compound & space group & case & functional & remark & result \\
\hline
Mg$_{3}$ZnO$_{4}$ & Pm$\bar{3}$m & at 20 GPa & rigid-ion Morse (force field) & - & atomic volume 8.6 Å³ per atom \\
NbZr2TiO8 & C2/m & - & r2SCAN & doubtful: it includes the strain energy of another functional's geometry & E$_{f}$ -3.32 eV atom⁻¹ \\